The band of the Si-O stretch of OH bonded to Si (mixed with the bend of OH bonded to Si; motion of the slab's own bonds; 6 modes per cell) at the reacting site before the step O-H* + SiMe2(NMe2)2 → O-SiMe(NMe2)2* + CH4 on hydroxylated (101) face of α-cristobalite SiO<sub>2</sub> with 4.9 OH nm⁻² present as single silanols (cell area 1.6 nm²) was studied in DFT-PBEsol (remark: not checked against measurements), where its infrared intensity per cell for polarization perpendicular to the surface equals 380 km/mol.